With r2SCAN with HSE06's shift, we obtain for amorphous Si57Y30Al13 oxynitride with 55% N (remark: a learned potential made the glass) a calculated Tauc gap of 4.39 eV and a refractive index at 633 nm of 1.978.
With r2SCAN with HSE06's shift, we obtain for glassy Si$_{0.59}$Mg$_{0.35}$Y$_{0.06}$O$_{x}$N$_{y}$ (N/(N+O) = 0.3) (remark: a learned potential made the glass) a calculated Tauc gap of 5.01 eV and a refractive index at 633 nm of 1.758.
With r2SCAN with HSE06's shift, we obtain for amorphous Sb45As10Se45 (remark: a learned potential made the glass; this method failed a lab check: Tauc gap, between like materials) a calculated Tauc gap of 0.915 eV.
With r2SCAN with HSE06's shift, we obtain for glassy Zr$_{0.6}$Bi$_{0.31}$Hf$_{0.09}$O$_{1.845}$ (remark: a learned potential made the glass) a calculated Tauc gap of 3.71 eV and a refractive index at 633 nm of 2.290.
With r2SCAN with HSE06's shift, we obtain for glassy Si$_{0.75}$Sr$_{0.15}$Al$_{0.1}$O$_{x}$N$_{y}$ (N/(N+O) = 0.49) (remark: a learned potential made the glass) a calculated Tauc gap of 5.11 eV and a refractive index at 633 nm of 1.774.
With r2SCAN with HSE06's shift, we obtain for amorphous P14Se86 (remark: a learned potential made the glass; this method failed a lab check: Tauc gap, between like materials) a calculated Tauc gap of 1.44 eV.
Calculations on glassy Ag$_{10}$Ge$_{23}$S$_{30}$Te$_{37}$ with r2SCAN with HSE06's shift (remark: a learned potential made the glass; this method failed a lab check: Tauc gap, between like materials) yield a calculated Tauc gap of 0.674 eV.
Calculations on glassy Ge$_{26}$Te$_{74}$ with r2SCAN with HSE06's shift (remark: a learned potential made the glass; this method failed a lab check: Tauc gap, between like materials) yield a calculated Tauc gap of 0.604 eV.
With r2SCAN with HSE06's shift, we obtain for glassy As$_{25}$Se$_{30}$Si$_{45}$ (remark: a learned potential made the glass; this method failed a lab check: Tauc gap, between like materials) a calculated Tauc gap of 1.63 eV.
Calculations on amorphous Ti70Ge19La11 oxide with r2SCAN with HSE06's shift (remark: a learned potential made the glass) yield a calculated Tauc gap of 4.17 eV and a refractive index at 633 nm of 2.219.
Calculations on glassy Ta$_{0.58}$Sr$_{0.42}$O$_{1.87}$ with r2SCAN with HSE06's shift (remark: a learned potential made the glass) yield a calculated Tauc gap of 5.01 eV and a refractive index at 633 nm of 1.926.
With r2SCAN with HSE06's shift, we obtain for glassy Si$_{0.55}$La$_{0.25}$Ti$_{0.2}$O$_{1.875}$ (remark: a learned potential made the glass) a calculated Tauc gap of 4.55 eV and a refractive index at 633 nm of 1.790.